{"compound": "ScHf2ZrN4", "space_group": "P2/m", "system": "neutral N vacancy (next to 3 Hf, 1 Sc and 2 Zr), 32-atom cell", "method": "hybrid DFT (HSE06)", "density of states N(E) averaged over approximately EF ± 0.4 eV [states/eV per atom]": 0.229}
{"compound": "ordered MgS₀.₈Te₀.₂", "space_group": "I4/m", "method": "DFT (r2SCAN)", "formation energy [eV/atom]": -1.5}
{"compound": "tungsten monoboride (WB)", "space_group": "P2₁/m", "method": "DFT (r2SCAN)", "density of states N(E) averaged over approximately EF ± 0.4 eV [states/eV per atom]": 0.361}
{"compound": "orthorhombic GeS", "space_group": "Pnma", "system": "Sb substituting for Ge, 1 in 16", "method": "optB86b-vdW", "remark": "doubtful: it includes the strain energy of another functional's geometry", "ΔE_sub [eV]": 0.8}
{"compound": "IrCo₃Ni", "space_group": "Cm", "method": "DFT (PBEsol)", "computed bandgap [eV]": 0.0}
{"compound": "Y₂Ir₃Ga (10-10)", "space_group": "P6₃/mmc", "system": "4.7 Å thick", "method": "DFT (r2SCAN)", "average distance from each atom to its closest neighbor [angstrom]": 2.688, "film thickness t from the outermost nuclear positions [angstrom]": 3.528, "smallest interatomic separation [angstrom]": 2.538}
{"compound": "silver indium selenide (AgInSe₂)", "space_group": "R-3m", "system": "Zn_In, substitution level 1/7", "method": "DFT (r2SCAN)", "density of states N(E) averaged over approximately EF ± 0.4 eV [states/eV per atom]": 0.357}
{"compound": "Ni₆BSi₂", "space_group": "P31m", "system": "neutral B_Ni (12-fold site), relative to the pure elements, supercell of 27 atoms", "method": "optB88-vdW", "remark": "doubtful: it includes the strain energy of another functional's geometry", "formation enthalpy [eV]": 1.5}
{"compound": "LaYCu₄Si₄", "space_group": "Cmmm", "method": "vdW-DF3-opt2", "density of states N(E) averaged over approximately EF ± 0.4 eV [states/eV per atom]": 0.249}
{"compound": "RbKScSbTe4", "space_group": "P2/m", "method": "PET-OMAD-S+D3(BJ) (machine-learned potential)", "formation energy [eV/atom]": -0.9}
{"compound": "In₂SnS", "space_group": "I-42d", "method": "r2SCAN+D3(BJ)-ATM", "remark": "doubtful: the gap is so narrow that the bands may be crossed or inverted", "computed direct gap Eg,dir [eV]": 0.050}
{"compound": "Hg2NBr", "space_group": "P63/mmc", "system": "Se substituting for Br (6-fold site), 1 in 8", "method": "MS-PBEl", "net spin magnetisation per cell [μB]": 1, "maximum atom-resolved spin moment [μB]": 0.490}